DFT results

| Formula | Symmetry | Method | Result |
|---|---|---|---|
| CsRbTlInO4 | P2/m | r²SCAN | lattice constant a 5.967 Å; lattice parameter b 3.450 Å; unit-cell edge length c 6.854 Å; mass per unit volume 7.391 g/cm3; average nearest-neighbor distance ⟨dNN⟩ 2.422 Å; cell angle beta (conventional cell) 106.7 deg |
| Mg2ZnO3 | #63 | GGA-PBEsol | mass per unit volume 4.023 g/cm3; average nearest-neighbor distance ⟨dNN⟩ 2.002 Å; lattice constant a 10.44 Å; lattice parameter b 6.024 Å; unit-cell edge length c 4.253 Å; average distance from the Mg site to its 5 nearest neighbors 2.054 Å |
| Mn5Ga | Cmmm | GGA-PBEsol | K0 225 GPa |
| LaCoP | #109 | r²SCAN | mean atomic volume 18.8 Å3/atom |